Computed values

amorphous InGaZnO$_4$ with a low mass density of 5.24 g cm⁻³, In atom (bonded to 5 O; 3.34 Å from the defect) at interstitial H (charge -1; as H on metal; nearest metals Ga at 1.6 Å, Zn at 1.7 Å, In at 3.3 Å, Ga at 3.4 Å and In at 3.4 Å); DFT (r2SCAN) (remark: such values missed their lab check, which had only other elements; a learned potential made the glass; usually not the lowest form at this charge); QCC C_Q for In-115 -52 MHz; EFG asymmetry parameter η 0.57
host Ga-O bond close to the interface of an amorphous Al$_2$O$_3$ film on amorphous InGaZnO$_4$, 2.3 Å into the amorphous InGaZnO4 from interface 1, total charge 0, reaction: among the atoms of Ga-O + HF, a step that breaks Ga-O and O-H and forms O-H; hybrid DFT (HSE06) (remark: one path at one site in one model; not checked against measurements); energy change from the isolated neutral site and gaseous HF to the initial state 0.03 eV; final-state energy relative to the isolated neutral site and gas-phase HF -0.20 eV
Al$_2$Y (space group Fd$\bar{3}$m), stoichiometric crystal; PBEsol + transition-state theory with r2SCAN vibrations (remark: the same calculation in r2SCAN missed its lab check on diffusion in compounds; a lower path may exist); Arrhenius activation energy of the Y net-transport diffusion coefficient (not the tracer one) at 300 °C 2.57 eV; log₁₀ of the Y diffusivity for net mass transport (not the tracer diffusivity) in cm²/s at 100 °C -36.8; log₁₀ of the Y diffusivity for net mass transport (not the tracer diffusivity) in cm²/s at 300 °C -24.7; log₁₀ of the Y diffusivity for net mass transport (not the tracer diffusivity) in cm²/s at 400 °C -21.3
additional magnesium atom in the amorphous MgAl$_2$O$_4$ matrix, mean over cells' lowest sites; HSE06 on r2SCAN geometries (remark: not checked against measurements; a learned potential made the glass; charge or spin leaves the guest in some cells; a charge between them is left out, as it didn't stay on the guest); trap level E$_t$ − E$_v$ (2+/0) 4.37 eV
Al$_6$Re (space group Cmcm), vacant Al site, the 8f Al site; RPBE + defect scattering theory (remark: not checked against measurements; only the initial slope, as a whole at.% may add far less; may not be converged with the cell's size); direction-averaged residual resistivity per atomic percent in the dilute limit 38.3 μΩ cm per at.%
monoclinic gallium(III) oxide, Na dopant on a Ga site, charge -1, spin 1/2, on the Ga site with 6 O at a mean 2.00 Å, about C1 symmetry, nucleus: Ga with 6 O at 1.94 to 2.05 Å, 2.05 Å from the atom with the most spin; hybrid DFT (HSE06) (remark: the isotropic part lacks core polarization); principal value of A(⁶⁹Ga) closest to zero -42.7 MHz; middle principal value of A(⁶⁹Ga) by magnitude -43.0 MHz; principal value of A(⁶⁹Ga) with the greatest magnitude -43.7 MHz
the aqueous oxidation of the Si-H bond of SiH3-H by H2O2, 3 further explicit waters, etchant at 1 mol/L, one-step oxidation; LC-ωPBE-D3(BJ)/SMD//B3LYP-D4 (remark: this method missed its lab check); free energy of activation ΔG$_{act}$ (25 °C, max. rise from reactants or any prior minimum) 159.8 kJ/mol; log10 of the pseudo-first-order Eyring rate constant per bond in s⁻¹ at 25 °C and 1 mol/L etchant -15.2
gas-phase negative ion formation via e⁻ + ZrBr$_2$ → ZrBr⁻ + Br; r2SCAN-D4//ωB97X-D3(BJ) (remark: not checked against measurements); thermochemical threshold at 0 K 3.71 eV
gas-phase dissociative electron attachment e⁻ + BMe2(NSi2H6) → BMe(NSi2H6) + CH3⁻; ωB97M-V//ωB97X-D3(BJ) (remark: not checked against measurements); thermochemical threshold at 0 K 4.37 eV
corundum (aluminum oxide), P dopant on an Al site, net spin 1 μB at charge -3 and 0 μB at charge -4; DD-r2SCAN (remark: one charge is never the lowest (negative U); an unsure charge correction; such values missed their lab check); vertical photoionization energy for electron emission from charge state -4 3.83 eV; vertical PL energy, valence band hole captured by the defect at q = -4 6.32 eV
Lu8Te (space group P-62m), r2SCAN structure; PBEsol + Boltzmann transport with a constant mean free path (remark: not checked against measurements); three-axis average of the transverse orbital MR at a field-mean free path product of 100 T nm 1.5 %; three-axis average of the transverse orbital MR at a field-mean free path product of 1000 T nm 48 %; orbital LMR at B × MFP = 100 T nm (mean of three axes) 0.62 %; orbital LMR at B × MFP = 1000 T nm (mean of three axes) 17 %
bare Ru(0001), reaction [C3H8N]* + HfCp(NMe2)3 → NMe2* + [C3H8N]Hf(C5H5)(NMe2)2* (HfCp(NMe2)3 = (cyclopentadienyl)tris(dimethylamido)hafnium) at a full inhibitor layer of trimethylamine (bound by NMe3 → C3H8N* + ½ H2; 3.2 per nm²), 1.57 nm² cell; optB88-vdW//r2SCAN+rVV10 (remark: not checked against measurements); reaction energy from the separated reactants to the adsorbed products 0.49 eV
amorphous SiO$_2$ with 4.1 OH/nm², reaction O-H* + SiMe3(NHSiMe3) → O-SiMe3* + SiMe3(NH2) (SiMe3(NHSiMe3) = hexamethyldisilazane), 1.45 nm² cell, gas at 10 Pa; transition-state theory on ωB97M-V//r2SCAN+rVV10 (remark: not checked against measurements; one patch of a glass that a learned potential made; the reference surface relaxed to a lower form; the slab has a lower form); log10 of the desorption rate constant of the gaseous product in s⁻¹ at 250 °C 12.8
RuSi (space group Pm-3m), free-standing 0.44 nm thick (100) film, 3 atomic layers, both faces Si-terminated; PBEsol on rescaled r2SCAN geometries (remark: not checked against measurements); energy per atom relative to the bulk crystal at 0 K (excess atoms referenced to diamond-structure Si) 0.686 eV/atom; surface energy per nominal area at 0 K (excess atoms referenced to diamond-cubic Si) 1.95 J/m^2
a-In-Ga-O (cation ratio In:Ga = 3:1), O atom (bonded to 4 In; 3.46 Å from the defect) at interstitial H (charge +1; as a hydroxyl; nearest metals In at 2.6 Å, In at 2.6 Å, Ga at 2.8 Å, In at 2.8 Å and In at 3.2 Å); DFT (r2SCAN) (remark: such values missed their lab check; a learned potential made the glass; includes a lasting rearrangement of the glass); ¹⁷O quadrupolar coupling constant C_Q 1.91 MHz; EFG asymmetry parameter η 0.24
bare, unpassivated (101) surface of the anatase polymorph of TiO$_2$, F atom (in C5HF6O2; bonded to C; one of 6 alike) of reacted hexafluoroacetylacetone (enol) (split into C5HF6O2 (on Ti) and H (on O)), coverage 0.86 per nm²; HSE06 ΔSCF on r2SCAN+rVV10 geometries (remark: not checked against measurements; other products may be lower); ΔBE(F 1s) relative to F in gas-phase hfacH with F–C bond length 1.35 Å -1.00 eV